Simulation summary

Task: estimate the r²SCAN+rVV10 result for C₂₈H₄₆Li₂N₄ (space group #2).
Answer: formation energy -0.10 eV atom⁻¹

Task: estimate the DFT-r2SCAN result for Rb3CoRh2S6 (space group C2/m).
Answer: ΔE(VB1–VB2) 0.18 eV

Q: What does r²SCAN shifted to the HSE06 gap give for Pb2CuPuO8 (space group C2/m)?
A: The theoretical absorption onset relative to the band gap is 0.10 eV, the direct absorption onset at α = 10 μm⁻¹ is 2.37 eV, the α_direct at λ = 589 nm is 0.00 per μm and the limiting efficiency of a 0.5-micrometre-thick solar cell based on the direct absorption spectrum is 17.5 %.

Q: What does r²SCAN+U+rVV10 shifted to the HSE06 gap give for RbCrCl₃ (space group #15)?
A: The direct absorption onset at α = 1 μm⁻¹ is 3.32 eV, the theoretical absorption onset relative to the band gap is 0.09 eV, the direct absorption onset at α = 10 μm⁻¹ is 5.96 eV, the α_direct at λ = 589 nm is 0.00 per μm and the limiting efficiency of a 0.5-micrometre-thick solar cell based on the direct absorption spectrum is 1.1 %.